DFT results

Crystal; Method; Remark; Result
one Re atom on free-standing graphene with a single C vacancy; rev-vdW-DF2 on r2SCAN+rVV10 geometries; the same calculation in r2SCAN+rVV10 missed its lab check; "energy at the most stable site relative to an adatom on the pristine sheet -8.27 eV; energy at the top of the pass-through path measured from the adatom state on the pristine monolayer -4.45 eV"
one Re atom on free-standing monolayer 1H-TaS2 with two S vacancies, one in each face and as close as they can be; RPBE on rev-vdW-DF2 geometries; the same calculation in r2SCAN+rVV10 missed its lab check; "energy at the most stable site relative to an adatom on the pristine sheet -0.59 eV; energy at the top of the pass-through path measured from the adatom state on the pristine monolayer 2.00 eV"
single Re atom on unsupported monolayer hexagonal BN with a six-atom ring hole passivated by 6 H, one per rim atom; rev-vdW-DF2 on r2SCAN+rVV10 geometries; "the same calculation in r2SCAN+rVV10 missed its lab check; the path didn't fully converge"; energy at the top of the pass-through path measured from the adatom state on the pristine monolayer 0.04 eV